With DFT (r2SCAN), we obtain for Cd3Se3TeZn [Cm] a mean electron effective mass of 0.10 electron masses.
With HSE06+D3, we obtain for Cl2SSr2 [R-3m] (lattice fixed to that of Sr2SBr2) a calculated smallest direct gap of 5.239 eV.
Calculations on Cl3FRb2V [Immm] (uniaxial strain ε = +1.6% along [001]) with CHGNet 0.3.0 (machine-learned potential) (remark: not the ground state) yield a volume of 27.5 Å³ per atom.
Calculations on ordered Ta0.5Nb0.5Pd [P4/mmm] with rMS-RPBEl (remark: doubtful) yield a mean Fermi velocity of 4.807 10⁵ m/s.
With PET-OMat-S (machine-learned potential), we obtain for Al2GaN3 [I-4m2] (uniaxial strain ε = +0.8% along [100]) a mean lattice thermal conductivity at 300 K of 107.4 W/(m K), a lattice thermal conductivity across the c axis at 300 K of 126.1 W/(m K) and a mean lattice thermal conductivity at 300 K with a single isotope of each element of 112.2 W/(m K).
Calculations on RaMgAsH [P3m1] with hybrid DFT (HSE06) yield a volume of 23.9 Å³ per atom.
With r²SCAN+SOC, we obtain for Ge4Hf3Sb4Zr [I4mm] (under 1 GPa pressure) a calculated band gap of 0.00 eV.
Calculations on GaNaSTe [Cc] (lattice fixed to that of AgGaSTe) with DFT (r2SCAN) (remark: without LO-TO splitting) yield a highest zone-center phonon frequency of 364 cm⁻¹.
Calculations on Al2SSe2 [Imm2] with DFT (PBEsol) yield a static dielectric constant of 8.7.
With hybrid DFT (HSE06), we obtain for Ir6TaW [P-6m2] a calculated band gap of 0.00 eV.
With HLE17, we obtain for Cu2HgSeSiTe3 [Cm] (uniaxial strain ε = -1.2% along [100]) a calculated band gap of 0.47 eV.
Calculations on O4SbY [I4_1/amd] with MACE-MPA-0 (machine-learned potential) yield a bulk modulus of 117 GPa.
As measured, GeO2 (amorphous) has a refractive index of 1.607 (at 589 nm). Calculations on GeO2 [Pna21] with HSE06+BSE yield a binding energy of the lowest direct exciton of 1.039 eV, an energy of the lowest bright exciton of 4.883 eV and a refractive index at 589 nm with excitons of 1.759.
With DFT (r2SCAN), we obtain for CoGa2Nb [P4/mmm] (uniaxial strain ε = -3% along [100]) a net magnetic moment of 0.15 μB per atom.
Calculations on CoSnO2 [P63/mmc] with DFT (PBEsol) yield a bulk modulus of 163 GPa.
Calculations on AlCoMn2 [F-43m] (uniaxial strain ε = -0.5% along [001]) with DFT (r2SCAN) yield a density of 6.315 g/cm³, a mean distance to the nearest neighbour of 2.557 Å, a shortest distance from Al to its first shell of neighbours of 2.557 Å, a longest distance from Al to its first shell of neighbours of 2.557 Å and a mean transverse strain of 0.224 %.
Calculations on C4Hf2NbV [Pmmm] with DFT (PBEsol) yield a bulk modulus of 275 GPa.
Calculations on MgZr2Rh [P4mm] (at 6 GPa) with hybrid DFT (HSE06) yield a volume of 18.5 Å³ per atom.
With DFT (PBEsol), we obtain for W4Mo [Fmmm] a volume of 15.6 Å³ per atom.
With hybrid DFT (HSE06), we obtain for Y2Se3 [R-3c] a formation energy of -2.14 eV per atom.
With MACE-MPA-0 (machine-learned potential), we obtain for In3Al3Sb2As4 [P3m1] (-2% biaxial strain in the (11-20) plane) a volume of 27.9 Å³ per atom.
Calculations on LaTiPt2Zn [I-4m2] (+1.5% biaxial strain in the (100) plane) with r²SCAN+SOC yield a density of states within about 0.2 eV of the Fermi level of 0.921 states/eV per atom.
Calculations on F8OW2 [C2/m] with r²SCAN+rVV10 yield a volume of 15.1 Å³ per atom.
With hybrid DFT (HSE06), we obtain for GeNiSi [Pmn2_1] a formation energy of -0.16 eV per atom.